Simulation summary

BaGe2PdSi in I4mm | PET-OMAD-S (machine-learned potential) | K<sub>0</sub> 77 GPa
BaMg2LaMn in P4/mmm | LDA | density of states within about 0.2 eV of the Fermi energy 1.145 states/eV per atom | spin polarization near the Fermi level -26.02 % | maximum local spin moment 1.137 μB
GaInS<sub>3</sub> in No. 169, at 4.5 GPa | PBEsol | electron band mass 0.20 m_e
calcium hexafluorotitanate in No. 166 | PBEsol | atomic volume 12.0 Å³/atom
C<sub>6</sub>H<sub>7</sub>BrO<sub>3</sub> in No. 1 | HSE06+D3 | calculated E<sub>g</sub> (direct) 6.302 eV
C<sub>16</sub>H<sub>11</sub>N<sub>3</sub> in No. 2, at 3 GPa | HSE06+D3 (remark: doubtful) | electron band mass 4.09 m_e
Mo<sub>2</sub>VSn<sub>2</sub>Se<sub>10</sub> in No. 164 | TM | magnetization M 0.08 μ_B/atom
spinel ZnGa2O4 in Fd-3m, +0.8% uniaxial strain along [001] | RS-DDH | calculated E<sub>g</sub> (direct) 5.114 eV